DFT results

* Rh2 Si1 (Pnma), Si-rich by 0.2 at.%: r2SCAN + transition-state theory with r2SCAN vibrations (remark: this method missed its lab check on diffusion in compounds; a lower path may exist) Ea of Rh net-transport diffusivity (not tracer) at 300 °C, ∥ c 1.39 eV, log10 of the mass-transport (non-tracer) diffusion coefficient of Rh along the c axis in cm²/s at 100 °C -24.1, log10 of the mass-transport (non-tracer) diffusion coefficient of Rh along the c axis in cm²/s at 300 °C -17.4, log10 of the mass-transport (non-tracer) diffusion coefficient of Rh along the c axis in cm²/s at 400 °C -15.6, pre-exponential factor of the net-transport (non-tracer) diffusion coefficient of Rh along the c axis 7e-06 cm²/s, activation volume for net-transport (non-tracer) diffusion of Rh along the c axis 0.84 atomic volumes
* rhodium aluminide (Pm-3m), no deviation from stoichiometry: RPBE + transition-state theory with r2SCAN vibrations (remark: the same calculation in r2SCAN missed its lab check on diffusion in compounds; a lower path may exist) Arrhenius activation energy of the Rh net-transport diffusion coefficient (not the tracer one) at 300 °C 3.51 eV, log10 D_Rh (cm²/s) at 100 °C, net transport, not tracer -49.6, log10 D_Rh (cm²/s) at 300 °C, net transport, not tracer -33.1, log10 D_Rh (cm²/s) at 400 °C, net transport, not tracer -28.5
* rhodium monosilicide (Pnma), Si-rich by 0.2 at.%: PBEsol + transition-state theory with r2SCAN vibrations (remark: the same calculation in r2SCAN missed its lab check on diffusion in compounds; a lower path may exist) activation energy for net-transport (not tracer) diffusion of Rh along the b axis at 300 °C 2.93 eV, log₁₀(Db / cm² s⁻¹) for net Rh transport at 100 °C (non-tracer) -44.0, log₁₀(Db / cm² s⁻¹) for net Rh transport at 300 °C (non-tracer) -30.2, log₁₀(Db / cm² s⁻¹) for net Rh transport at 400 °C (non-tracer) -26.4